Simulation summary

crystal	space group	theory	result
CoPt₂	Cmcm, #63	r²SCAN + SOC	magnetocrystalline anisotropy coefficient 5.81 MJ/m³; magnetocrystalline anisotropy (MCA) 1.5 meV per magnetic atom; magnetocrystalline anisotropy field μ₀H_A 18 T; magnetic hardness parameter κ 3.40; theoretical maximum energy product 126 kJ/m³
Sr2NiAgAs2	P-6m2	r²SCAN + SOC	magnetocrystalline anisotropy coefficient 0.23 MJ/m³; magnetocrystalline anisotropy (MCA) 0.20 meV per magnetic atom
Co₃Cu	R-3m, #166	r²SCAN + SOC	magnetocrystalline anisotropy coefficient 0.097 MJ/m³; magnetocrystalline anisotropy (MCA) 0.0089 meV per magnetic atom; magnetocrystalline anisotropy field μ₀H_A 0.17 T; magnetic hardness parameter κ 0.25; theoretical maximum energy product 171 kJ/m³
ScCoBC	P4/nmm, #129	r²SCAN + SOC	magnetocrystalline anisotropy coefficient 0.20 MJ/m³; magnetocrystalline anisotropy (MCA) 0.053 meV per magnetic atom
CoRh₄Ge₂	R-3m, #166	r²SCAN + SOC	magnetocrystalline anisotropy coefficient 0.24 MJ/m³; magnetocrystalline anisotropy (MCA) 0.15 meV per magnetic atom
TiFeNi2	P4/mmm	r²SCAN + SOC	magnetocrystalline anisotropy coefficient 0.23 MJ/m³; magnetocrystalline anisotropy (MCA) 0.068 meV per magnetic atom; magnetocrystalline anisotropy field μ₀H_A 1.3 T; magnetic hardness parameter κ 1.18; theoretical maximum energy product 42 kJ/m³
V₂Ni	P4₂/mnm, #136	r²SCAN + SOC	magnetocrystalline anisotropy coefficient 0.039 MJ/m³; magnetocrystalline anisotropy (MCA) 0.0063 meV per magnetic atom
TaNbMnB₄	Imm2, #44	r²SCAN + SOC	magnetocrystalline anisotropy coefficient 0.024 MJ/m³; magnetocrystalline anisotropy (MCA) 0.010 meV per magnetic atom
Cr₄GeSe₈	R-3m, #166	r²SCAN + SOC	magnetocrystalline anisotropy coefficient -1.75 MJ/m³; magnetocrystalline anisotropy (MCA) -0.78 meV per magnetic atom
CoNi₅Pd₁₂	Cmmm, #65	r²SCAN + SOC	magnetocrystalline anisotropy coefficient 0.069 MJ/m³; magnetocrystalline anisotropy (MCA) 0.018 meV per magnetic atom
Y₂FeRh₅B₂	P4/mbm, #127	r²SCAN + SOC	magnetocrystalline anisotropy coefficient -0.92 MJ/m³; magnetocrystalline anisotropy (MCA) -0.81 meV per magnetic atom
ZnMnWO₆	P4₂nm, #102	r²SCAN + SOC	magnetocrystalline anisotropy coefficient -0.11 MJ/m³; magnetocrystalline anisotropy (MCA) -0.063 meV per magnetic atom
CrRu₅	Amm2, #38	r²SCAN + SOC	magnetocrystalline anisotropy coefficient 0.12 MJ/m³; magnetocrystalline anisotropy (MCA) 0.062 meV per magnetic atom
Y₂Fe₄RhB₄	Fmmm, #69	r²SCAN + SOC	magnetocrystalline anisotropy coefficient 0.32 MJ/m³; magnetocrystalline anisotropy (MCA) 0.13 meV per magnetic atom
CaMnBi2	P4/nmm	r²SCAN + SOC	magnetocrystalline anisotropy coefficient 1.51 MJ/m³; magnetocrystalline anisotropy (MCA) 1.0 meV per magnetic atom
FeNi₆As	P4/mmm, #123	r²SCAN + SOC	magnetocrystalline anisotropy coefficient 0.51 MJ/m³; magnetocrystalline anisotropy (MCA) 0.047 meV per magnetic atom; magnetocrystalline anisotropy field μ₀H_A 1.4 T; magnetic hardness parameter κ 0.90; theoretical maximum energy product 158 kJ/m³